formula & space group & system & functional & remark & E_f [eV] \\
\hline
Ir6CoNi & C2/m & neutral Ir vacancy (next to 1 Co, 8 Ir and 3 Ni), 32-atom cell, from the pure elements & BEEF-vdW & doubtful: it includes the strain energy of another functional's geometry & 1.5 \\
Sr2IrN2 & I4/mmm, #139 & Vac_Sr× center, 25-atom cell, from the pure elements & PET-OMAD-S (machine-learned potential) & - & 3.0 \\
HfGe & Fm-3m, #225 & O_i× center, 32-atom cell, Ge-rich & LAK & doubtful: it includes the strain energy of another functional's geometry & -1.5 \\
Ga6NP5 & C222, #21 & P_i× center, 24-atom cell, from the pure elements & r²SCAN & - & 2.6 \\
BaPt4Al6 & P-6m2, #187 & Vac_Al× center (11-fold site), 33-atom cell, from the pure elements & PET-MAD-S 1.6 (machine-learned potential) & - & 2.6 \\
La2AsSe & I4_1/amd, #141 & Vac_La× center, 32-atom cell, from the pure elements & r²SCAN & - & 3.4 \\
CrAl & Imma, #74 & Vac_Cr× center, 36-atom cell, Al-rich & r²SCAN & doubtful: the cells may be in different spin or electronic states, so their differences needn't come from the stated change & -1.8 \\
NaAgV2O4F4 & P2/c, #13 & Cu_i× center, 48-atom cell, from the pure elements & LDA & doubtful: it includes the strain energy of another functional's geometry & 1.3 \\